DFT results

one Ir atom adsorbed on 2% biaxially tensile-strained free-standing pristine graphene, where it lands by r2SCAN+rVV10 (remark: this method missed its lab check) -> distance from the sheet's mid-plane 2.00 angstrom